First-principles data

Within PBEsol, GeHfO4 [Cmmm, orthorhombic] (remark: without LO-TO splitting) is found to have a top optical phonon of 797 cm-1.